## pristine Mo(100) after an uptake of 1.3 S atoms nm⁻², recoil ejection of Mo from the surface, one trajectory following a 7.485 eV push of Mo directly away from the surface along its normal, 9 Mo-Mo and 1 Mo-S bonds holding it, 1.42 Å beneath the uppermost atom, 0.79 nm² cell at 0 K
r2SCAN molecular dynamics results
atomic-sphere-projected spin magnetic moment of the molybdenum at 14.84 fs into the trajectory: 0.29 μB
atomic-sphere-projected spin magnetic moment of the molybdenum at 28.18 fs into the trajectory: 2.64 μB
atomic-sphere-projected spin magnetic moment of the molybdenum at 46.5 fs into the trajectory: 3.61 μB
atomic-sphere-projected spin magnetic moment of the molybdenum at 67.99 fs into the trajectory: 4.08 μB
atomic-sphere-projected spin magnetic moment of the molybdenum at 93.04 fs into the trajectory: 4.28 μB
atomic-sphere-projected spin magnetic moment of the molybdenum at 122.77 fs into the trajectory: 4.40 μB